r2SCANh gives Ag$_{15}$Al$_{16}$InS$_{24}$Te$_{8}$ (#1) (remark: with spin-orbit coupling) a signed distance to the hull of all other phases (positive above) of 66 meV/atom. r2SCAN gives the (20-1) surface of PdRhO4 (P2/m) a surface energy per unit area of 1.5 J m-2.